Computed values

## Pb3SnTeSSe2, free-standing 2D crystal
WC results
remark: doubtful: it includes the strain energy of another functional's geometry
mixing enthalpy ΔH$_{mix}$ with respect to SnPb$_{3}$S$_{2}$Se$_{2}$ and SnPb$_{3}$Te$_{2}$Se$_{2}$ in the same 2D structure: -8.998 meV per atom